Calculated properties

* SrZrSe3 (P63/mmc): PET-OMAD-S (machine-learned potential) volume 26.3 Å³ per atom
* spinel CdIn2O4 (Fd-3m): r2SCAN (remark: doubtful) hole mass (harmonic mean over directions) 3.362 m_e
* trigonal HfZr3Ru2N6 (P-3m1, #164): MACE-MPA-0 (machine-learned potential) volume 11.7 Å³ per atom
* Hf3S4Se2, 2D sheet, biaxial in-plane strain ε = +1.5%: r2SCAN mean distance to the nearest neighbour 2.576 Å, height between the outermost atoms 2.974 Å, shortest distance from S to its first shell of neighbours 2.545 Å, longest distance from S to its first shell of neighbours 2.567 Å
* orthorhombic PtCd4 (Ccce, #68): PET-OMat-S (machine-learned potential) volume 24.8 Å³ per atom
* CsF (Fm-3m), on the lattice of TlF: r2SCAN computed band gap 5.62 eV; vs experimental value: unstrained CsF (rocksalt, Fm-3m): band gap 9.9 eV
* rhombohedral Ag4PbP10 (R3m, #160): PET-MAD-S 1.6 (machine-learned potential) volume 21.4 Å³ per atom
* orthorhombic TaCoP (Pnma, #62): PBE formation energy -0.83 eV per atom
* cubic ordered LiBr0.75Cl0.25 (Pm-3m, #221): PBE hole mass (harmonic mean over directions) 1.172 m_e
* rhombohedral PbCdSeTe (R3m, #160), external pressure of 6 GPa: PBE computed band gap 0.00 eV
* orthorhombic K5RbS6 (Amm2, #38): r2SCAN+D4 volume 30.8 Å³ per atom
* WSSe (Cm), +3% uniaxial strain along [010], other dimensions held: PET-OMAD-S+D3(BJ) (machine-learned potential) energy relative to the unstrained cell 11.07 meV/atom, uniaxial stress, positive in tension 6.578 GPa
* wurtzite BP: PET-OMAD-S (machine-learned potential) formation energy -0.43 eV per atom; vs experimental value: BP (phase not stated): formation enthalpy -27.6 kcal/mol (298 K, crystalline, fluorine bomb calorimetry)
* rhombohedral PbHgSSe (R3m, #160), external pressure of 2 GPa: rev-vdW-DF2 volume 30.6 Å³ per atom
* cubic ordered Al0.75In0.25N (P-43m, #215), external pressure of 4.5 GPa: PET-MAD-S 1.6 (machine-learned potential) volume 11.3 Å³ per atom
* hexagonal Na6CO (P-6m2, #187): SevenNet-l3i5 (machine-learned potential) formation energy 0.10 eV per atom
* FeCoPdNi (Pmmm): PBE lowest optical phonon at the zone centre (negative if imaginary) 137.2 cm⁻¹
* tetragonal Sr2HfRuO6 (I4/m, #87): SevenNet-l3i5 (machine-learned potential) (remark: without LO-TO splitting) highest zone-center phonon 784 cm⁻¹
* CuAuSn (I4/mmm): PBE density of states within about 0.2 eV of the Fermi level 0.310 states/eV per atom
* rhombohedral BaLa2TiO6 (R32, #155), external pressure of 2 GPa: LDA volume 16.4 Å³ per atom
* VTaSe4 (P-6m2), -2% biaxial strain in the (0001) plane: PBE magnetic moment 0.16 μB per atom
* trigonal Cu2ZnSiO4 (P-3m1, #164): r2SCAN density of states within about 0.2 eV of the Fermi level 0.251 states/eV per atom, spin polarisation near the Fermi level -57.61 %, largest spin moment on one atom 0.134 μB
* orthorhombic YScAl2N4 (Fmmm, #69): SevenNet-0 (machine-learned potential) bulk modulus 214 GPa
* rhombohedral RuNiSi4 (R-3m, #166): PBEsol (remark: doubtful: it includes the strain energy of another functional's geometry) formation energy -0.40 eV per atom